rev-vdW-DF2 gives an ordered monolayer of the amine C8H19N (R-NH2 → RNH2*, R = octyl) on bare α-Al2O3(1-102) (2.74 molecules per nm², 2 per cell) (remark: this kind of calculation missed its lab check; such changes were mostly too negative) a work function shift ΔΦ on coating (vacuum-level step, excluding band bending) of -1.70 eV.